Simulation summary

CaLaPt4In2 in P-6m2 / r2SCAN meta-GGA / bulk modulus B 102 GPa
Ti2Ni in Fd-3m / r2SCAN meta-GGA / bulk modulus B 151 GPa
V3Mo3Sn2 in R32 / r2SCAN meta-GGA / bulk modulus B 205 GPa
Ba7IrAu3 in Cm / r2SCAN meta-GGA / bulk modulus B 21 GPa
Rb2WBr6 in C2/m / r2SCAN+U+rVV10 / bulk modulus B 18 GPa
Ca4P6N12S in I-43m / r2SCAN meta-GGA / bulk modulus B 148 GPa
La3Ga in Pm-3m / r2SCAN meta-GGA / bulk modulus B 41 GPa
SrZrV2O8 in P-3m1 / r2SCAN meta-GGA / bulk modulus B 76 GPa
1T-chromium diselenide / r2SCAN+rVV10 / bulk modulus B 49 GPa
LiPd2Tl in I4/mmm / r2SCAN meta-GGA / bulk modulus B 106 GPa
Nb5Cr4Ru in P4/mmm / r2SCAN meta-GGA / bulk modulus B 199 GPa
La2PdN2 in I4/mmm / r2SCAN meta-GGA / bulk modulus B 116 GPa
V4Mo3Mn in P4/mmm / r2SCAN meta-GGA / bulk modulus B 178 GPa
Ba2PdPt2 in Immm / r2SCAN meta-GGA / bulk modulus B 74 GPa
Mg3ZnS4 in P-43m / r2SCAN meta-GGA / bulk modulus B 64 GPa
Hf2Fe3Ge in R-3m / r2SCAN meta-GGA / bulk modulus B 157 GPa
V2Ga2Al7 in C2/m / r2SCAN meta-GGA / bulk modulus B 104 GPa
Y2Pt5Au in Pbam / r2SCAN meta-GGA / bulk modulus B 176 GPa
Ni2ScTaO6 in R3 / r2SCAN+U / bulk modulus B 192 GPa
Y8Bi3SbTe4 in R-3m / r2SCAN+rVV10 / bulk modulus B 64 GPa
Sr2Au3Zn4Ga in P-4m2 / r2SCAN meta-GGA / bulk modulus B 69 GPa
In4As3Te in I-42m / r2SCAN+rVV10 / bulk modulus B 46 GPa
Ca2GaAlO5 in Ima2 / r2SCAN meta-GGA / bulk modulus B 150 GPa
Ti2CuGa3 in Cm / r2SCAN meta-GGA / bulk modulus B 128 GPa
Ni2CuGa2 in P4/mbm / r2SCAN meta-GGA / bulk modulus B 159 GPa
Na4MgSi2Te6 in C2 / r2SCAN+rVV10 / bulk modulus B 26 GPa
V3Mo3Si2 in Pmm2 / r2SCAN meta-GGA / bulk modulus B 239 GPa
Mg3ZrRh2 in Amm2 / r2SCAN meta-GGA / bulk modulus B 80 GPa
RhPd4 in R-3m / r2SCAN meta-GGA / bulk modulus B 190 GPa
MgPt5P in P4/mmm / r2SCAN meta-GGA / bulk modulus B 218 GPa
cesium dichloroiodide in R-3m / r2SCAN+rVV10 / bulk modulus B 16 GPa
Sc2VO5 in C2 / r2SCAN+U / bulk modulus B 183 GPa